Calculated properties

formula & case & theory & remark & net Rh growth per cycle (100 °C) [atoms/nm²] & net Rh growth per cycle (200 °C) [atoms/nm²] & net Rh growth per cycle (300 °C) [atoms/nm²] & net Rh growth per cycle (400 °C) [atoms/nm²] \\
\hline
thermal ALD of Rh on Rh(100) using Rh(CH$_2$CHCH$_2$)$_3$ and O$_3$ & doses: 10 Pa for 2 s then 100 Pa for 10 s, with 5 s purges & a mean-field microkinetic model on r2SCAN+rVV10//rev-vdW-DF2 (worse than guessing on published processes) & this model missed its lab check; the precursor already loosens a ligand as it lands; the model has no sink for the precursor's carbon, so any that stays limits growth; saturation is unsure, as dense layers rebuild the surface; self-limited growth & 1.5 & 1.8 & 1.6 & 1.5 \\